DFT-PBEsol predicts that NaAgCl2 (P4/mmm) (superlattice with a 3 + 3 repeat) has a cell volume per atom of 20.9 Å³ per atom.
DFT-PBE gives LaPtGe (I4_1md) a cell volume per atom of 23.3 Å³ per atom.